r2SCAN ΔSCF on r2SCAN+rVV10 geometries predicts that a Si atom (bonded to 4 Br) of intact adsorbed SiBr4 on clean (0001) surface of ruthenium (coverage 0.99 per nm²) (remark: its lab check passed, but had no case like this; at best metastable, as a reacted form is lower) has a Si 2p3/2 BE (vs. E$_F$, one-point calibration to experiment) of 101.73 eV.

r2SCAN ΔSCF on r2SCAN+rVV10 geometries predicts that a surface Si atom (bonded to 4 Ni and Si, and to Cl of the adsorbate; level with the adsorbate-free surface's top heavy atom; one of 2 alike) beside intact adsorbed InCl3 on clean (010) face of orthorhombic NiSi (Pnma, shortest axis b) (coverage 0.89 per nm²) (remark: its lab check passed, but had no case like this; the thin slab distorts; the surface is metastable, as it has a lower form; partly dissociated, with a bond stretched by over 18%; at best metastable, as a reacted form is lower) has a Si 2p3/2 BE (vs. E$_F$, one-point calibration to experiment) of 99.90 eV, a Si 2p3/2 BE shift from the substrate signal of 0.33 eV, an initial-state Si 2p3/2 chemical shift referenced to the substrate signal of 0.25 eV and a Si 2p3/2 core-level shift from the substrate line (final-state part only) of 0.08 eV.

HSE06 ΔSCF on r2SCAN+rVV10 geometries gives a Si atom (in C2H7NSi; bonded to H and N, and to 2 O of the surface) of the adsorbed product of the step O-H* + O-SiH(NMe2)2* → (O)2SiH(NMe2)* + HNMe2 (earlier: SiH(NMe2)3 binds at O-H and loses NMe2 as HNMe2) on amorphous InGaZnO$_4$ surface with OH at an areal density of 6.9 nm⁻² (coverage 0.86 per nm²) (remark: its lab check passed, but had no case like this; one small patch, and a learned potential made the glass; the surface is metastable, as it has a lower form; the product may have lower forms) a BE(Si 2p3/2) relative to E$_{vac}$ of the surface prior to adsorption (single-line experimental calibration) of 106.01 eV.

PBEsol ΔSCF on r2SCAN+rVV10 geometries predicts that a surface Si atom (bonded to 3 Co and 2 Si, and to Si of the adsorbate; level with the adsorbate-free surface's top heavy atom) beside reacted SiBr4 (split into Br2Si (on Co and Si) and 2 × Br (on Co and Si)) on bare CoSi2(111), ending in a Si-Co-Si trilayer (coverage 0.91 per nm²) (remark: its lab check passed, but had no case like this; other products may be lower) has a Si 2p3/2 BE (vs. E$_F$, one-point calibration to experiment) of 99.08 eV and a Si 2p3/2 BE shift from the substrate signal of -0.50 eV.

r2SCAN ΔSCF on r2SCAN+rVV10 geometries gives a Si atom (bonded to C and 3 Cl, and to O of the surface) of intact adsorbed Si(nPr)Cl3 on hydroxylated anatase TiO$_2$(001) slab with 4.7 terminally bound OH per nm² of surface (coverage 0.78 per nm²) (remark: its lab check passed, but had no case like this; the real surface's full reconstruction is left out) a BE(Si 2p3/2) relative to E$_{vac}$ of the surface prior to adsorption (single-line experimental calibration) of 107.86 eV.

r2SCAN ΔSCF on r2SCAN+rVV10 geometries gives a Si atom (in C5H16NSi, which has no bond to the surface; bonded to N and 3 C) of reacted SiMe3(NMe2) (turned into C5H16NSi (with H from the slab, with no bond to the surface)) on α-quartz-type SiO$_2$(10$\bar{1}$0) with a vicinal silanol density of 7.6 per nm² (coverage 0.76 per nm²) (remark: its lab check passed, but had no case like this; other products may be lower) a BE(Si 2p3/2) relative to E$_{vac}$ of the surface prior to adsorption (single-line experimental calibration) of 107.29 eV, a Si 2p3/2 BE shift from the substrate signal of -1.50 eV, an initial-state Si 2p3/2 chemical shift referenced to the substrate signal of -1.14 eV and a Si 2p3/2 core-level shift from the substrate line (final-state part only) of -0.36 eV.

PBEsol ΔSCF on r2SCAN+rVV10 geometries gives a surface Si atom (bonded to 3 N and H; 0.3 Å below the adsorbate-free surface's top heavy atom) beside intact adsorbed Si2H6 on bare (0001) β-Si$_3$N$_4$ (coverage 0.67 per nm²) (remark: its lab check passed, but had no case like this; the surface is metastable, as it has a lower form; at best metastable, as a reacted form is lower) a BE(Si 2p3/2) relative to E$_{vac}$ of the surface prior to adsorption (single-line experimental calibration) of 106.86 eV and a Si 2p3/2 BE shift from the substrate signal of 0.13 eV.

RPBE ΔSCF on r2SCAN+rVV10 geometries gives a surface Si atom (bonded to 3 Ti, and to O of the adsorbate; 0.1 Å above the adsorbate-free surface's top heavy atom) beside reacted SO2 (split into 2 × O (on Si and Ti) and S (on Si and Ti)) on bare, unpassivated (001) surface of the C54 polymorph of TiSi$_2$ (coverage 0.64 per nm²) (remark: its lab check passed, but had no case like this; the thin slab distorts; the surface is metastable, as it has a lower form; other products may be lower) a Si 2p3/2 BE (vs. E$_F$, one-point calibration to experiment) of 100.04 eV and a Si 2p3/2 BE shift from the substrate signal of 0.96 eV.

r2SCAN ΔSCF on r2SCAN+rVV10 geometries predicts that a surface Si atom (bonded to 3 Si, and to O of the adsorbate; level with the adsorbate-free surface's top heavy atom) beside reacted HCOOH (turned into CH3O2 (with H from the slab, on Si)) on Si(110) slab with every first-layer Si singly terminated by H (coverage 0.80 per nm²) (remark: other products may be lower) has a BE(Si 2p3/2) relative to E$_{vac}$ of the surface prior to adsorption (single-line experimental calibration) of 104.71 eV, a Si 2p3/2 BE shift from the substrate signal of 0.82 eV, an initial-state Si 2p3/2 chemical shift referenced to the substrate signal of 0.41 eV and a Si 2p3/2 core-level shift from the substrate line (final-state part only) of 0.41 eV.

PBEsol ΔSCF on r2SCAN+rVV10 geometries predicts that a Si atom (bonded to 3 Co of the surface) of reacted SiI4 (split into Si (on Co) and 4 × I (on Co)) on clean (0001) surface of cobalt (coverage 1.19 per nm²) (remark: its lab check passed, but had no case like this; other products may be lower) has a Si 2p3/2 BE (vs. E$_F$, one-point calibration to experiment) of 99.22 eV.

r2SCAN ΔSCF on r2SCAN+rVV10 geometries gives a Si atom (in C2H6ClSi; bonded to 2 C and Cl, and to O of the surface) of reacted SiMe2Cl2 (split into C2H6ClSi (on O) and Cl (on Al)) on bare alpha-Al$_2$O$_3$ (0001) (coverage 0.73 per nm²) (remark: its lab check passed, but had no case like this; other products may be lower) a BE(Si 2p3/2) relative to E$_{vac}$ of the surface prior to adsorption (single-line experimental calibration) of 106.85 eV.

PBEsol ΔSCF on r2SCAN+rVV10 geometries gives a Si atom (in H8NSi3; bonded to 3 H and N; Si-N 1.78 Å) of reacted trisilylamine (split into H8NSi3 (on Ga and O) and H (on Ga)) on bare β-Ga2O3(010) (coverage 0.73 per nm²) (remark: its lab check passed, but had no case like this; the surface is metastable, as it has a lower form; other products may be lower) a BE(Si 2p3/2) relative to E$_{vac}$ of the surface prior to adsorption (single-line experimental calibration) of 107.76 eV.

PBEsol ΔSCF on r2SCAN+rVV10 geometries predicts that a Si atom (in Cl5Si2; bonded to 2 Cl and Si, and to O of the surface) of the adsorbed product of the step O-H* + Si2Cl6 → O-Si(SiCl3)Cl2* + HCl (SiCl3 = trichlorosilyl) on AlN(10$\bar{1}$0) with 1 ML of OH on Al and 1 ML of H on N (1 ML = one per top-layer atom of that element) (coverage 1.08 per nm²) (remark: its lab check passed, but had no case like this; the surface is metastable, as it has a lower form; the product may have lower forms) has a BE(Si 2p3/2) relative to E$_{vac}$ of the surface prior to adsorption (single-line experimental calibration) of 107.24 eV.

HSE06 ΔSCF on r2SCAN+rVV10 geometries gives a Si atom (bonded to H and 3 Cl, and to O of the surface) of intact adsorbed SiHCl3 on bare monoclinic ZrO2(-111) (coverage 0.75 per nm²) (remark: its lab check passed, but had no case like this; at best metastable, as a reacted form is lower) a BE(Si 2p3/2) relative to E$_{vac}$ of the surface prior to adsorption (single-line experimental calibration) of 108.18 eV.

PBEsol ΔSCF on r2SCAN+rVV10 geometries gives a Si atom (in SiH3; bonded to 3 H, and to S of the surface) of the adsorbed product of the step S-H* + SiH3(NiPr2) → S-SiH3* + HNiPr2 on SH/H-terminated Ge(100)-(2×1) (one of each per dimer, all SH on the same side of the dimer row) (coverage 0.78 per nm²) (remark: its lab check passed, but had no case like this; the product may have lower forms) a BE(Si 2p3/2) relative to E$_{vac}$ of the surface prior to adsorption (single-line experimental calibration) of 105.61 eV.

HSE06 ΔSCF on r2SCAN+rVV10 geometries predicts that a surface Si atom (bonded to 3 Ge, and to O of the adsorbate; 0.5 Å below the adsorbate-free surface's top heavy atom) beside intact adsorbed MoO2Cl2 on bare Si0.5Ge0.5(100), with buckled dimers (p(2×2)) (coverage 0.82 per nm²) (remark: its lab check passed, but had no case like this; one random arrangement of the alloy; at best metastable, as a reacted form is lower) has a BE(Si 2p3/2) relative to E$_{vac}$ of the surface prior to adsorption (single-line experimental calibration) of 104.98 eV and a Si 2p3/2 BE shift from the substrate signal of 0.76 eV.